DFT results

| formula | space group | case | lab value | method | remark | me* [m₀] |
|---|---|---|---|---|---|---|
| Al4NP3 | R3m, no. 160 | - | - | r2SCAN meta-GGA | - | 0.23 |
| SiO2 | Pccn | - | SiO2 (amorphous): electron mass 0.5 m_e (film, tunnelling effective mass, thermally grown thin oxide, Fowler-Nordheim tunnelling) | DFT (PBEsol) | - | 0.51 |
| W2Mo2SSe7 | Cm, no. 8 | (100) in-plane biaxial strain of +0.75% | - | PBE+D3(BJ) | doubtful | 0.52 |
| Na3In2CoO6 | C2/m, no. 12 | - | - | LAK | doubtful | 3.40 |
| Sc3In2N5 | R-3m, no. 166 | (0001) in-plane biaxial strain of -3% | - | DFT (PBEsol) | - | 0.54 |
| YGaAl4N6 | Cm, no. 8 | (001) in-plane biaxial strain of +1% | - | DFT (PBE) | - | 0.28 |
| GaScO3 | R3c | on the lattice of GaAlO3 | - | mBJ | - | 2.57 |
| W2Se3Te | C2/m, no. 12 | - | - | rVV10 | doubtful | 0.59 |